First-principles data

Q: What does DFT-r2SCAN give for cubic MnZn (space group Pm-3m, cubic) (remark: doubtful)?
A: The enthalpy of formation is -0.10 eV atom⁻¹.

Q: What does DFT-PBE give for HfTa (space group P-3m1)?
A: The enthalpy of formation is 0.25 eV atom⁻¹.

Q: What does DFT-PBE give for tetragonal Sr2NbSnO6 (space group P4/mmm, tetragonal)?
A: The enthalpy of formation is -2.40 eV atom⁻¹.

Task: estimate the DFT-r2SCAN result for cubic La2RuMnO6 (space group Fm-3m, cubic) (remark: doubtful: it includes the strain energy of another functional's geometry).
Answer: enthalpy of formation -2.61 eV atom⁻¹

Task: estimate the PET-MAD-S 1.6 (machine-learned potential) result for monoclinic SnCdGe2N4 (space group Cm, monoclinic).
Answer: enthalpy of formation 0.09 eV atom⁻¹

Q: What does MACE-MPA-0 (machine-learned potential) give for orthorhombic Hf3Ti3PtAl2 (space group Amm2, orthorhombic)?
A: The enthalpy of formation is -0.40 eV atom⁻¹.

Q: What does DFT-PBEsol give for cubic perovskite BaNbO3?
A: The enthalpy of formation is -2.97 eV atom⁻¹.

Task: estimate the PET-OMat-S (machine-learned potential) result for tetragonal Pd2B (space group I4/mcm, tetragonal).
Answer: enthalpy of formation -0.09 eV atom⁻¹

Q: What does MS2 give for trigonal InBAs2 (space group P3m1, trigonal) (remark: doubtful: it includes the strain energy of another functional's geometry)?
A: The enthalpy of formation is 0.25 eV atom⁻¹.

Task: estimate the DFT-PBE result for trigonal ordered In2.5Ga0.5N2As (space group P31m, trigonal) (remark: doubtful: it includes the strain energy of another functional's geometry).
Answer: enthalpy of formation 0.16 eV atom⁻¹

Task: estimate the PET-OMat-S (machine-learned potential) result for rhombohedral InBPSb (space group R3m, rhombohedral).
Answer: enthalpy of formation 0.11 eV atom⁻¹

Q: What does PW91 give for YAlN2 (space group P4/mmm)?
A: The enthalpy of formation is -1.06 eV atom⁻¹.

Q: What does DFT-r2SCAN give for orthorhombic TaTi3Si4 (space group Pmmm, orthorhombic)?
A: The enthalpy of formation is -0.45 eV atom⁻¹.

Task: estimate the PET-MAD-S 1.6 (machine-learned potential) result for CdMgAuSn (space group F-43m).
Answer: enthalpy of formation -0.04 eV atom⁻¹

Task: estimate the SevenNet-l3i5 (machine-learned potential) result for rhombohedral ordered CdSe0.5Te0.5 (space group R-3m, rhombohedral).
Answer: enthalpy of formation -0.37 eV atom⁻¹

Task: estimate the revPBE result for orthorhombic WNiSi (space group Amm2, orthorhombic) (remark: doubtful: it includes the strain energy of another functional's geometry).
Answer: enthalpy of formation -0.22 eV atom⁻¹